Computed values

Compound; System; Theory; Remark; Relative energy vs. surface F [eV]
subsurface interstitial F under the Si/Ti-terminated C54-TiSi2(131) surface; axes a < b < c, the most weakly bound atom of an adsorbed layer of 5.4 F atoms/nm² (4 per cell), with the others left on the surface, most stable site 2.15 to 4.3 Å deep; RPBE on rescaled rev-vdW-DF2 geometries; "the same calculation in rev-vdW-DF2 missed its lab check on pure metals; metastable, as a structure with a displaced host atom lies lower"; 3.16
interstitial F in the subsurface of Si-terminated NiSi2(111); F coverage 5.9 atoms/nm² (3 per cell), most weakly bound atom at its most stable site 2.58–5.16 Å below the surface, the rest staying adsorbed; rev-vdW-DF2; this method missed its lab check on pure metals; 3.23